Relaxed structures from a DFT study of one N2 molecule in amorphous SnO2

They can include metastable forms, forms that only their symmetry keeps from distorting, and reference structures, such as a clean host or a free molecule. Many lattices were held, and may come from another functional. Learned potentials proposed many of the starting structures, and made any amorphous part.

A cell of the film with one added N2 (2 N, 70 O and 35 Sn atoms), relaxed in r2SCAN+rVV10:
107
Lattice="11.0548 -0.0293 0.2936 -0.033 10.9348 0.0089 0.2999 0.0115 10.9934" pbc="T T T"
O 2.622 1.467 0.241
Sn 11.017 5.667 0.327
O 4.925 3.168 0.371
O 1.949 9.134 0.426
O 10.264 10.624 0.359
Sn 2.809 3.565 0.562
O 7.83 2.934 0.947
O 0.786 3.999 0.87
Sn 2.845 7.279 0.898
O 5.957 6.226 0.971
Sn 10.993 8.894 0.992
Sn 3.479 10.606 0.982
Sn 6.187 1.759 1.356
O 3.551 5.308 1.403
O 9.292 5.772 1.443
O 0.61 7.069 1.439
Sn 9.449 1.7 1.459
Sn 7.701 7.074 1.565
O 4.249 8.796 1.617
O 9.072 8.599 1.804
O 7.88 0.549 2.004
O 0.147 1.359 2.001
O 4.87 0.588 2.347
Sn 5.375 4.901 2.37
O 2.591 3.009 2.501
O 0.325 9.236 2.739
O 6.673 8.368 2.828
O 2.466 0.236 2.859
O 5.536 3.012 2.945
Sn 0.627 3.271 2.871
O 9.659 3.263 2.891
O 2.599 7.404 2.943
O 7.317 5.467 2.988
Sn 8.116 9.794 3.102
O 0.18 5.307 3.317
Sn 9.198 5.145 3.539
Sn 0.638 7.347 3.531
Sn 4.521 8.069 3.498
Sn 0.584 0.11 3.592
Sn 3.801 1.66 3.624
O 4.948 6.108 3.908
O 9.222 7.129 4.346
O 9.612 10.64 4.333
O 0.552 2.013 4.528
O 4.068 9.756 4.464
O 7.126 10.449 4.661
O 3.255 3.014 4.923
N 2.342 5.219 4.942
O 4.986 1.158 5.294
O 8.166 2.057 5.304
O 3.499 7.465 5.362
O 0.815 8.046 5.384
N 1.351 5.2 5.452
O 1.331 10.729 5.519
O 9.404 4.651 5.567
O 6.132 8.05 5.697
Sn 5.549 10.189 5.822
Sn 2.484 9.097 5.905
Sn 8.558 0.243 6.024
O 6.902 5.519 5.951
Sn 4.971 6.322 6.071
Sn 8.104 7.237 6.095
Sn 7.808 3.66 6.308
Sn 0.871 1.525 6.546
Sn 4.351 2.649 6.514
O 8.448 9.137 6.755
O 3.924 4.677 6.905
O 6.791 0.306 7.14
O 4.009 9.918 7.063
O 2.808 1.613 7.21
O 0.755 3.344 7.231
O 10.004 0.811 7.342
O 6.102 3.329 7.276
O 9.852 6.697 7.388
Sn 10.583 4.799 7.509
O 1.196 5.954 7.88
O 4.183 7.01 7.866
O 1.988 8.732 7.914
O 8.952 3.673 7.951
O 7.25 7.065 8.13
Sn 0.281 7.748 8.11
O 1.023 0.682 8.573
Sn 3.009 5.396 8.603
O 4.801 1.768 8.718
O 10.12 9.233 8.732
Sn 3.998 8.821 8.763
Sn 8.084 8.781 8.809
O 6.026 9.333 8.852
Sn 6.357 0.386 9.143
Sn 2.812 1.332 9.225
Sn 10.22 0.232 9.417
Sn 5.782 3.452 9.382
O 7.307 2.167 9.521
O 2.807 3.489 9.51
O 4.815 5.158 9.509
O 8.226 10.652 9.554
O 10.343 4.815 9.778
O 3.653 10.487 9.78
O 7.27 4.803 9.85
Sn 6.225 6.579 9.914
Sn 8.795 3.535 9.999
O 4.487 7.647 10.335
O 10.076 2.029 10.444
O 2.237 6.09 10.385
O 11 7.531 10.417
O 7.774 7.76 10.594
O 5.818 0.358 11.055

A cell of the film with one added N2 (2 N, 70 O and 35 Sn atoms), relaxed in r2SCAN+rVV10:
107
Lattice="11.0548 -0.0293 0.2936 -0.033 10.9348 0.0089 0.2999 0.0115 10.9934" pbc="T T T"
O 2.589 1.438 0.209
O 4.835 3.076 0.174
Sn 11.036 5.649 0.353
O 1.956 9.084 0.429
O 10.338 10.576 0.4
Sn 2.785 3.524 0.524
Sn 2.885 7.255 0.849
O 0.776 4.014 0.909
O 7.784 2.941 1.004
O 5.933 6.275 0.989
Sn 3.461 10.583 0.954
Sn 11.014 8.838 1.055
Sn 6.117 1.736 1.201
O 3.548 5.28 1.328
Sn 9.407 1.72 1.528
O 9.34 5.802 1.515
O 0.673 6.998 1.492
Sn 7.709 7.07 1.598
O 4.277 8.804 1.58
O 9.086 8.584 1.844
O 7.873 0.468 1.888
O 0.087 1.368 2.062
O 4.87 0.582 2.311
O 2.52 2.963 2.441
Sn 5.33 4.964 2.37
O 5.237 3.035 2.611
O 2.462 0.217 2.828
O 6.673 8.387 2.838
O 0.398 9.167 2.789
Sn 0.631 3.294 2.942
O 9.68 3.352 2.94
O 2.728 7.344 2.891
O 7.323 5.437 2.96
Sn 8.122 9.804 3.113
Sn 3.752 1.697 3.546
Sn 4.581 8.109 3.472
Sn 0.597 0.074 3.601
Sn 9.233 5.242 3.607
O 0.274 5.293 3.597
Sn 0.851 7.279 3.574
N 7.447 2.393 3.798
O 4.973 6.14 3.917
N 6.806 3.137 4.33
O 9.627 10.604 4.348
O 9.081 7.169 4.381
O 0.664 1.971 4.525
O 4.061 9.753 4.453
O 3.396 3.231 4.744
O 7.144 10.536 4.664
O 4.917 1.188 5.241
O 3.426 7.435 5.309
O 0.805 8.002 5.41
O 1.317 10.696 5.537
O 9.326 4.745 5.635
O 8.675 2.047 5.708
O 6.092 8.086 5.694
Sn 5.53 10.236 5.793
Sn 2.471 9.076 5.927
O 6.836 5.531 6.043
Sn 8.625 0.132 6.11
Sn 4.913 6.341 6.052
Sn 8.039 7.217 6.137
Sn 4.275 2.727 6.412
Sn 7.821 3.666 6.404
Sn 0.82 1.521 6.561
O 3.85 4.712 6.846
O 8.444 9.104 6.801
O 0.747 3.43 6.992
O 3.998 9.935 7.049
O 6.792 0.329 7.1
O 2.773 1.671 7.144
O 6.062 3.297 7.227
O 10.079 0.654 7.444
Sn 10.551 4.826 7.549
O 9.813 6.715 7.465
O 1.192 5.959 7.78
O 4.115 7.037 7.825
O 1.967 8.757 7.936
O 8.942 3.703 8.038
Sn 0.285 7.736 8.147
O 7.232 7.072 8.167
O 1.029 0.778 8.612
O 4.799 1.724 8.645
Sn 2.984 5.398 8.561
Sn 4.011 8.825 8.744
O 10.119 9.198 8.808
O 6.034 9.333 8.822
Sn 8.095 8.765 8.864
Sn 6.366 0.38 9.093
Sn 2.848 1.333 9.183
Sn 5.757 3.446 9.291
O 4.828 5.174 9.401
Sn 10.262 0.194 9.495
O 7.285 2.163 9.548
O 2.778 3.49 9.466
O 8.232 10.657 9.549
O 10.361 4.782 9.819
O 3.609 10.462 9.764
O 7.245 4.779 9.897
Sn 6.231 6.559 9.926
Sn 8.78 3.528 10.063
O 2.23 6.094 10.336
O 4.511 7.638 10.304
O 10.034 2.002 10.516
O 11.009 7.498 10.463
O 7.792 7.731 10.625
O 5.789 0.28 10.992

A cell of the film with one added N2 (2 N, 70 O and 35 Sn atoms), relaxed in r2SCAN+rVV10:
107
Lattice="11.0548 -0.0293 0.2936 -0.033 10.9348 0.0089 0.2999 0.0115 10.9934" pbc="T T T"
Sn -0.002 5.663 0.049
O 5.59 0.361 0.174
O 2.579 1.459 0.202
O 10.382 10.578 0.321
O 4.951 3.123 0.429
O 1.967 9.094 0.394
Sn 2.882 3.558 0.511
Sn 2.872 7.236 0.804
Sn 0.005 8.821 0.793
O 8.034 2.696 0.902
O 0.883 4.017 0.853
O 5.927 6.301 0.992
Sn 3.519 10.673 0.953
Sn 9.533 1.329 1.267
O 3.583 5.293 1.382
O 4.397 8.925 1.416
Sn 6.305 1.709 1.523
O 9.402 5.956 1.489
O 0.797 6.943 1.508
Sn 7.726 7.119 1.505
O 9.113 8.64 1.774
O 7.982 0.374 2.135
O 4.776 0.757 2.419
O 2.61 3.001 2.43
Sn 5.441 4.911 2.404
O 11.072 1.356 2.495
O 6.726 8.454 2.743
O 2.443 0.124 2.787
Sn 0.69 3.37 2.842
O 9.833 3.679 2.767
O 2.856 7.556 2.799
O 0.355 9.115 2.818
O 6.038 3.128 2.913
O 7.384 5.626 2.96
Sn 4.758 8.212 3.247
Sn 8.308 9.599 3.347
Sn 9.289 5.434 3.576
Sn 3.53 1.661 3.684
O 0.342 5.405 3.739
Sn 1.136 7.263 3.711
Sn 0.595 10.929 3.652
O 4.916 6.249 3.815
N 9.353 2.148 4.333
O 1.286 1.995 4.429
O 8.881 7.452 4.365
O 3.982 9.535 4.498
O 3.945 3.417 4.57
O 9.664 10.588 4.56
O 7.087 10.422 4.699
N 9.999 2.501 5.179
O 4.626 1.042 5.331
O 2.915 7.154 5.357
O 0.615 8.202 5.391
O 9.128 4.947 5.602
O 1.356 10.725 5.575
O 7.499 2.013 5.653
O 5.906 8.061 5.663
Sn 5.431 10.175 5.805
O 6.605 5.544 5.904
Sn 4.658 6.317 5.898
Sn 2.397 9 5.995
Sn 7.843 7.224 6.101
Sn 8.391 0.233 6.161
Sn 4.37 2.787 6.38
Sn 7.613 3.808 6.355
Sn 0.905 1.557 6.525
O 3.68 4.701 6.78
O 8.302 9.108 6.797
O 0.691 3.448 6.936
O 3.923 9.86 7.077
O 6.619 0.174 7.216
O 2.818 1.843 7.173
O 9.981 0.814 7.317
O 5.946 3.47 7.396
O 9.779 6.727 7.506
Sn 10.503 4.849 7.551
O 1.166 5.932 7.79
O 4.111 7.016 7.779
O 8.878 3.72 7.923
O 1.946 8.713 8.014
O 7.185 7.009 8.118
Sn 0.264 7.698 8.171
O 1.085 0.666 8.463
Sn 2.99 5.376 8.54
O 10.113 9.196 8.7
O 4.826 1.698 8.808
Sn 8.068 8.73 8.809
Sn 3.995 8.784 8.781
O 6.022 9.262 8.977
Sn 6.338 0.325 9.237
Sn 2.856 1.336 9.171
Sn 10.271 0.162 9.318
O 7.336 2.122 9.437
O 4.818 5.114 9.449
Sn 5.776 3.384 9.461
O 2.809 3.473 9.477
O 8.251 10.615 9.545
O 10.352 4.752 9.806
O 3.696 10.481 9.775
Sn 6.233 6.495 9.913
Sn 8.822 3.431 9.986
O 7.283 4.72 9.994
O 10.189 1.946 10.301
O 2.226 6.076 10.296
O 4.484 7.547 10.279
O 11.002 7.507 10.479
O 7.829 7.666 10.537

A cell of the film with one added N2 (2 N, 70 O and 35 Sn atoms), relaxed in r2SCAN+rVV10:
107
Lattice="11.4006 0.1175 -0.2385 0.1139 10.7982 -0.2036 -0.2348 -0.2068 10.6589" pbc="T T T"
O 1.684 6.645 -0.054
O 3.033 10.537 -0.053
O 7.073 0.509 0.117
O 4.077 4.8 0.102
Sn 2.389 8.488 0.229
Sn 7.971 7.129 0.282
O 0.214 4.214 0.477
Sn 10.582 9.751 0.55
Sn 2.149 4.863 0.644
O 9.719 6.101 0.927
Sn 5.747 4.186 1.001
O 7.427 3.165 1.168
O 6.668 5.947 1.18
O 9.639 2.259 1.282
Sn 3.67 1.19 1.416
Sn 0.244 2.344 1.361
O 2.236 2.748 1.498
O 6.839 8.383 1.466
Sn 7.226 10.35 1.568
O 0.972 8.769 1.847
O 0.138 0.406 1.928
O 3.465 7.655 2.029
O 9.206 9.87 1.999
O 4.902 2.664 2.105
O 5.298 10.662 2.058
O 1.373 5.559 2.478
Sn 5.452 7.093 2.496
O 4.769 5.16 2.623
O 11.267 3.585 2.824
Sn 10.737 5.55 2.784
Sn 8.461 2.836 2.865
O 2.853 0.084 2.95
O 7.49 0.897 3.249
Sn 1.841 7.344 3.193
O 8.948 4.808 3.414
Sn 1.081 10.532 3.366
O 11.092 7.41 3.483
Sn 4.861 3.568 3.943
O 9.796 1.831 4.028
O 7.029 6.737 3.962
O 5.134 8.464 3.964
Sn 4.628 10.428 3.988
O 6.923 3.42 4.069
O 1.886 9.007 4.319
O 10.886 10.194 4.389
Sn 8.865 0.092 4.467
O 4.355 1.624 4.518
O 1.15 1.477 4.552
Sn 11.185 3.152 4.834
O 8.535 8.967 4.794
O 2.891 6.848 4.884
O 3.139 3.743 5.067
Sn 7.627 5.037 5.118
O 0.16 5.039 5.153
O 5.374 5.093 5.206
Sn 10.486 8.392 5.204
Sn 6.619 8.07 5.459
O 6.137 10.081 5.513
O 3.374 10.5 5.693
Sn 2.727 1.8 5.782
O 9.431 3.708 5.778
Sn 3.625 5.445 6.11
Sn 2.678 8.533 6.142
O 8.178 0.868 6.194
N 5.656 2.634 6.263
O 9.75 6.83 6.269
O 0.779 7.846 6.46
O 1.182 2.893 6.582
O 7.201 6.426 6.591
O 4.664 7.642 6.644
N 5.691 1.707 6.873
O 7.342 3.958 7.002
Sn 0.247 5.855 7.076
O 10.126 9.404 7.247
Sn 8.788 2.589 7.323
Sn 6.983 10.673 7.277
O 2.188 5.773 7.415
O 10.481 1.539 7.475
O 7.438 8.751 7.479
O 3.481 1.918 7.692
O 4.599 4.855 7.799
O 10.968 4.335 7.96
O 1.399 0.475 8.092
Sn 9.169 7.798 8.085
O 2.897 9 8.102
Sn 6.553 5.256 8.265
O 5.263 10.174 8.363
Sn 11.133 10.7 8.448
O 7.516 1.439 8.513
Sn 0.671 2.525 8.473
Sn 4.798 8.19 8.61
O 10.798 6.738 8.661
Sn 3.238 0.171 8.911
Sn 3.975 3.4 9.07
O 8.351 5.914 9.117
O 9.043 3.275 9.341
O 6.232 6.977 9.294
O 2.022 3.646 9.387
O 5.981 3.739 9.611
Sn 10.12 5.067 9.697
O 9.488 0.067 10
O 0.367 9.135 9.993
O 0.237 1.465 10.128
O 8.931 8.323 10.126
O 4.02 1.63 10.172
O 4.009 7.871 10.332
Sn 8.174 1.72 10.389

A cell of the film with one added N2 (2 N, 70 O and 35 Sn atoms), relaxed in r2SCAN+rVV10:
107
Lattice="11.4006 0.1175 -0.2385 0.1139 10.7982 -0.2036 -0.2348 -0.2068 10.6589" pbc="T T T"
O 3.008 10.52 -0.057
O 1.46 6.631 -0.029
O 4.041 4.799 0.099
O 7.241 0.516 0.239
Sn 2.284 8.476 0.208
O 0.155 4.197 0.407
Sn 7.975 7.287 0.416
Sn 10.643 9.759 0.504
Sn 2.078 4.855 0.582
O 9.507 2.515 1.05
O 9.828 6.296 0.987
Sn 5.65 4.372 1.158
Sn 0.106 2.358 1.293
Sn 3.594 1.295 1.358
O 2.096 2.724 1.443
O 7.241 3.225 1.423
O 6.696 6.055 1.38
O 6.504 8.471 1.443
O 8.99 9.074 1.373
O 11.255 0.565 1.792
O 0.972 8.858 1.806
Sn 7.175 10.32 1.762
O 5.155 0.138 2.115
O 3.482 7.75 2.078
O 4.703 2.829 2.166
O 1.386 5.51 2.457
Sn 5.396 7.173 2.692
O 8.271 0.845 2.782
O 11.065 3.602 2.779
O 4.74 5.254 2.806
Sn 10.724 5.62 2.785
O 2.827 0.176 2.886
Sn 8.637 2.954 2.87
Sn 1.864 7.302 3.181
Sn 1.106 10.625 3.366
O 8.916 4.945 3.492
O 11.213 7.446 3.463
Sn 4.628 10.557 3.811
O 6.746 10.243 3.96
O 7.038 3.314 4.148
Sn 4.981 3.557 4.061
O 6.955 6.897 4.117
O 9.824 1.986 4.218
O 4.898 8.58 4.277
O 1.839 9.003 4.269
O 10.937 10.327 4.333
O 1.24 1.61 4.497
Sn 8.877 0.217 4.586
O 8.818 8.986 4.632
O 4.504 1.668 4.653
O 2.905 6.765 4.84
Sn 11.237 3.215 4.9
O 0.267 5.04 5.119
O 3.252 3.774 5.171
Sn 10.741 8.499 5.172
Sn 6.876 8.571 5.17
Sn 7.689 4.958 5.288
O 5.536 5.031 5.352
O 3.346 10.551 5.519
Sn 2.795 1.844 5.828
O 9.437 3.85 5.959
O 9.935 6.836 6.009
Sn 2.858 8.542 5.987
O 8.133 0.873 6.205
Sn 3.723 5.483 6.205
N 5.708 10.722 6.396
O 0.963 7.873 6.498
O 1.217 2.869 6.646
N 5.822 1.009 6.724
O 4.535 7.416 6.709
O 7.56 6.283 6.889
O 7.103 3.716 7.034
Sn 0.307 5.878 7.061
O 7.387 8.927 7.102
O 10.15 9.329 7.095
Sn 8.656 2.456 7.268
O 10.464 1.525 7.421
O 2.212 5.664 7.474
O 3.655 1.82 7.693
Sn 8.952 7.647 7.652
O 4.65 4.757 7.898
O 3.044 9.112 7.947
O 11.101 4.428 8.05
O 1.428 0.499 8.15
Sn 11.112 10.633 8.315
Sn 6.626 5.114 8.378
Sn 0.595 2.502 8.517
O 7.439 1.304 8.608
O 10.505 6.783 8.572
Sn 4.683 7.978 8.636
Sn 3.301 0.124 8.947
O 5.39 9.87 8.884
Sn 7.438 10.165 8.904
Sn 4.008 3.313 9.093
O 9.008 3.297 9.178
O 6.078 6.792 9.326
O 2.054 3.47 9.452
O 8.224 8.346 9.479
O 8.162 5.658 9.617
O 9.497 10.592 9.597
Sn 10.077 5.137 9.7
O 6.048 3.591 9.796
O 0.354 9.101 9.919
O 0.072 1.365 10.119
O 4.121 1.579 10.187
O 3.712 7.557 10.218
Sn 7.748 2.227 10.375

A cell of the film with one added N2 (2 N, 70 O and 35 Sn atoms), relaxed in r2SCAN+rVV10:
107
Lattice="11.4006 0.1175 -0.2385 0.1139 10.7982 -0.2036 -0.2348 -0.2068 10.6589" pbc="T T T"
O 3.046 10.511 -0.05
O 1.626 6.619 -0.047
O 7.045 0.532 0.085
O 4.097 4.775 0.111
Sn 7.921 7.127 0.203
Sn 2.333 8.474 0.193
O 0.258 4.158 0.406
Sn 10.551 9.812 0.502
Sn 2.169 4.835 0.608
O 9.739 5.953 0.857
Sn 5.748 4.216 1.056
O 9.634 2.265 1.243
O 7.406 3.153 1.171
O 6.698 5.972 1.238
Sn 0.246 2.334 1.341
O 6.661 8.448 1.302
Sn 3.657 1.201 1.401
O 2.235 2.731 1.455
Sn 7.163 10.383 1.539
O 0.976 8.775 1.83
O 0.154 0.41 1.926
O 9.174 10.033 1.933
O 3.467 7.677 2.012
O 4.881 2.664 2.139
O 5.257 10.716 2.065
N 8.832 7.661 2.26
O 1.445 5.509 2.466
Sn 5.412 7.133 2.488
O 4.787 5.171 2.674
Sn 8.479 2.836 2.843
Sn 10.841 5.467 2.819
O 11.327 3.503 2.857
O 2.872 0.288 3.065
Sn 1.881 7.323 3.185
O 7.449 0.9 3.262
N 8.901 7.307 3.316
O 9.004 4.77 3.417
Sn 1.106 10.541 3.37
O 11.283 7.331 3.56
O 5.182 8.558 3.936
O 6.94 3.426 4.031
Sn 4.882 3.516 3.978
Sn 4.671 10.517 4.029
O 9.771 1.844 4.071
O 6.838 6.681 4.062
O 1.945 9.012 4.284
O 10.845 10.163 4.294
Sn 8.823 0.12 4.487
O 1.119 1.398 4.721
O 4.599 1.658 4.821
Sn 11.201 3.103 4.905
O 2.964 6.836 4.878
O 8.506 9.036 4.895
O 3.075 3.698 4.981
O 0.177 4.983 5.174
Sn 7.612 4.976 5.151
Sn 10.52 8.422 5.219
O 5.352 4.931 5.328
Sn 6.567 8.083 5.526
O 6.097 10.117 5.565
O 3.378 10.499 5.7
O 9.413 3.747 5.829
Sn 2.788 1.789 5.852
Sn 3.562 5.349 6.101
Sn 2.718 8.533 6.115
O 8.125 0.89 6.217
O 9.772 6.853 6.237
O 0.816 7.871 6.451
O 1.266 2.938 6.639
O 7.247 6.402 6.608
O 4.716 7.687 6.634
O 7.159 3.829 6.932
Sn 0.238 5.88 7.072
O 10.152 9.414 7.208
Sn 8.701 2.581 7.305
O 10.472 1.578 7.425
O 2.174 5.801 7.407
Sn 6.787 -0.072 7.49
O 7.429 8.794 7.483
O 3.785 1.869 7.644
O 4.552 4.92 7.85
O 10.991 4.368 7.969
O 1.45 0.545 8.072
Sn 9.152 7.813 8.056
O 2.898 9.01 8.08
Sn 6.543 5.217 8.22
O 5.256 10.15 8.412
Sn 11.137 10.733 8.394
O 7.305 1.533 8.486
Sn 0.655 2.559 8.495
O 10.784 6.768 8.636
Sn 4.773 8.163 8.617
Sn 3.265 0.177 8.907
Sn 4.057 3.365 9.058
O 8.347 5.898 9.067
O 9.032 3.253 9.289
O 6.221 6.953 9.268
O 2.093 3.603 9.354
O 6.015 3.778 9.646
Sn 10.129 5.077 9.689
O 9.443 0.093 9.912
O 0.343 9.171 9.962
O 0.226 1.436 10.105
O 8.927 8.315 10.108
O 4.037 1.616 10.184
O 3.919 7.757 10.28
Sn 8.126 1.748 10.353

A cell of the film with one added N2 (2 N, 70 O and 35 Sn atoms), relaxed in r2SCAN+rVV10:
107
Lattice="11.4006 0.1175 -0.2385 0.1139 10.7982 -0.2036 -0.2348 -0.2068 10.6589" pbc="T T T"
Sn 8.199 1.841 -0.201
O 2.803 10.524 -0.213
N 5.848 9.644 0.029
O 4.031 4.665 0.2
O 0.145 4.191 0.301
Sn 7.997 7.122 0.26
Sn 10.049 9.985 0.266
Sn 2.096 4.82 0.508
N 5.316 10.466 0.557
O 8.089 0.08 0.889
O 9.867 6.312 0.898
Sn 5.74 4.113 1.119
Sn 0.128 2.326 1.162
O 9.591 2.364 1.234
O 6.765 5.849 1.187
Sn 3.483 1.264 1.287
O 2.091 2.713 1.331
O 7.239 2.836 1.36
O 7.096 8.224 1.743
O 1.4 8.732 1.699
O 0.059 0.373 1.778
O 3.85 7.299 2.014
O 9.701 9.14 2.009
O 4.726 2.561 2.194
O 1.479 5.525 2.323
Sn 7.892 9.964 2.501
Sn 10.78 5.54 2.636
O 11.363 3.561 2.664
Sn 5.686 6.963 2.67
O 6.05 10.615 2.722
O 3.119 0.056 2.846
O 5.077 4.993 2.82
Sn 8.585 2.829 2.964
Sn 2.149 7.291 3.006
Sn 1.23 10.446 3.09
O 8.999 4.812 3.272
O 11.335 7.345 3.284
O 8.299 0.908 3.559
Sn 4.99 3.406 4.083
O 5.079 8.351 4.14
O 2.032 8.975 4.141
Sn 4.731 10.391 4.108
O 7.037 3.36 4.212
O 7.113 6.782 4.229
O 11.096 10.36 4.315
O 1.436 1.429 4.387
O 8.576 9.352 4.521
O 9.919 2.304 4.615
Sn 10.451 8.462 4.659
Sn 0.274 3.059 4.838
O 4.636 1.569 4.887
O 2.85 6.759 4.868
O 3.158 3.672 5.034
O 0.169 5.032 4.999
Sn 9.286 0.462 5.273
Sn 7.558 5.055 5.274
O 5.375 5.011 5.364
O 6.088 10.104 5.644
Sn 6.363 8.037 5.706
O 3.341 10.411 5.718
Sn 2.854 1.698 5.859
O 9.622 7.075 5.885
O 9.238 4.386 6.124
Sn 2.523 8.456 6.063
Sn 3.553 5.369 6.152
O 0.588 7.94 6.208
O 7.941 1.164 6.599
O 1.333 2.925 6.553
O 4.535 7.543 6.711
Sn 0.055 5.968 6.808
O 7.23 6.482 6.84
O 9.981 9.735 6.861
O 6.911 3.772 7.111
O 10.422 1.739 7.211
O 2.002 5.891 7.28
Sn 8.714 2.933 7.385
O 7.318 8.921 7.421
Sn 6.533 0.036 7.608
O 3.81 1.812 7.639
Sn 9.03 7.989 7.719
O 1.364 0.595 7.887
O 4.48 4.959 7.947
O 10.971 4.548 8.002
O 2.596 8.911 8.067
O 10.672 7.037 8.268
O 4.962 9.953 8.281
Sn 10.924 0.053 8.398
Sn 0.578 2.701 8.387
Sn 6.54 5.225 8.41
Sn 4.532 7.987 8.68
Sn 3.102 0.13 8.802
O 6.561 1.227 9.104
Sn 4.06 3.321 9.068
O 8.865 3.037 9.33
O 2.079 3.632 9.267
O 8.383 5.75 9.27
O 6.116 6.964 9.382
O 9.282 0.211 9.547
Sn 10.433 5.611 9.715
O 5.954 3.749 9.755
O 8.796 8.304 9.831
O 0.011 9.247 9.826
O 0.168 1.477 9.924
O 3.907 1.57 10.12
O 3.452 7.477 10.176
O 0.964 6.33 10.412
Sn 1.709 8.329 10.435

A cell of the film with one added N2 (2 N, 70 O and 35 Sn atoms), relaxed in r2SCAN+rVV10:
107
Lattice="11.4006 0.1175 -0.2385 0.1139 10.7982 -0.2036 -0.2348 -0.2068 10.6589" pbc="T T T"
O 1.269 6.331 -0.109
Sn 2.122 8.257 -0.095
O 3.061 10.407 -0.093
N 5.277 9.186 -0.03
O 7.124 0.359 0.241
O 4.039 4.668 0.232
O 0.141 4.065 0.444
Sn 8.068 7.104 0.355
Sn 10.61 9.746 0.436
Sn 2.116 4.648 0.698
O 9.846 6.191 1.01
N 5.119 8.843 1.017
Sn 5.755 4.15 1.109
O 6.608 5.989 1.136
O 7.437 3.123 1.244
O 9.587 2.005 1.348
Sn 0.154 2.245 1.336
Sn 3.673 1.151 1.397
O 2.164 2.634 1.488
O 1.013 8.543 1.587
Sn 7.447 10.283 1.746
O 7.243 8.273 1.82
O 0.296 0.298 1.896
O 3.535 7.285 1.924
O 9.421 9.838 1.977
O 4.845 2.615 2.206
O 5.489 10.764 2.22
O 1.384 5.438 2.482
Sn 5.527 6.994 2.64
O 11.188 3.489 2.837
O 4.965 5.05 2.792
Sn 10.767 5.493 2.835
Sn 8.528 2.814 2.918
O 2.944 0.188 3.024
Sn 1.895 7.277 3.061
O 7.661 0.864 3.362
O 8.955 4.801 3.439
O 11.154 7.386 3.416
Sn 1.143 10.629 3.444
O 5.156 8.467 3.976
Sn 4.983 3.453 4.093
O 7.039 6.673 4.141
O 1.907 8.966 4.135
Sn 4.702 10.49 4.051
O 9.819 1.877 4.22
O 7.023 3.347 4.191
O 10.937 10.237 4.436
Sn 8.915 0.167 4.74
O 1.212 1.529 4.658
O 8.525 9.009 4.743
O 2.906 6.811 4.83
O 4.604 1.624 4.907
Sn 11.201 3.158 4.936
O 3.165 3.722 5.08
O 0.17 5.019 5.119
Sn 10.478 8.375 5.072
Sn 7.689 4.987 5.26
O 5.434 4.974 5.376
Sn 6.614 8.087 5.528
O 6.12 10.117 5.515
O 3.299 10.473 5.618
Sn 2.79 1.839 5.912
O 9.412 3.813 5.942
Sn 2.655 8.516 6.019
Sn 3.643 5.426 6.133
O 9.741 6.819 6.122
O 8.048 0.953 6.335
O 0.764 7.871 6.345
O 4.68 7.599 6.569
O 1.215 2.979 6.679
O 7.326 6.451 6.763
O 7.136 3.873 7.046
Sn 0.226 5.909 7.004
O 10.061 9.426 7.098
O 10.441 1.614 7.372
Sn 8.648 2.621 7.435
O 2.157 5.812 7.363
O 7.372 8.865 7.413
Sn 6.64 -0.022 7.502
O 3.78 1.867 7.68
O 4.57 4.936 7.914
Sn 9.027 7.804 7.948
O 1.407 0.576 8.011
O 2.819 9.009 7.983
O 10.992 4.501 8.084
O 5.115 10.094 8.265
Sn 11.077 10.728 8.278
Sn 6.577 5.244 8.376
Sn 0.547 2.61 8.541
O 10.782 6.979 8.473
Sn 4.651 8.063 8.535
O 7.126 1.521 8.579
Sn 3.181 0.16 8.896
Sn 4.034 3.371 9.099
O 8.435 5.837 9.254
O 6.222 7.037 9.294
O 9.044 3.083 9.363
O 2.064 3.543 9.403
O 5.976 3.765 9.723
Sn 10.479 5.481 9.824
O 3.421 7.167 9.771
O 0.329 9.155 9.813
O 9.456 0.04 9.872
O 0.221 1.374 10.09
O 8.956 8.282 10.056
O 4.03 1.571 10.197
Sn 8.098 1.642 10.395
